* Ga3La (#139), in the unit cell of YGa3: DFT-HSE06 density of states within about 0.4 eV of the Fermi level 0.473 states/eV per atom
* Co2GePtTi (#38), at 6 GPa: MS-PBEl density of states within about 0.4 eV of the Fermi level 0.625 states/eV per atom, largest spin moment on one atom 1.357 μB
* C3Fe6N2 (#166), at 4 GPa: AM05 density of states within about 0.4 eV of the Fermi level 0.838 states/eV per atom
* Sr2Mg2SiGe (P21/m): DFT (LDA) density of states within about 0.4 eV of the Fermi level 0.182 states/eV per atom
* Ca2CrRh3 (#166): N12 density of states within about 0.4 eV of the Fermi level 0.813 states/eV per atom, largest spin moment on one atom 2.000 μB
* Hf3In4PbTe4 (#6): r2SCAN+D3(BJ) density of states within about 0.4 eV of the Fermi level 0.451 states/eV per atom
* C8Nb3Si5 (#156), at 6 GPa: DFT-PBEsol density of states within about 0.4 eV of the Fermi level 0.353 states/eV per atom
* Ba2Mg4CoPt (Pm): DFT-HSE06 density of states within about 0.4 eV of the Fermi level 0.471 states/eV per atom, spin polarisation near the Fermi level -0.34 %, largest spin moment on one atom 1.935 μB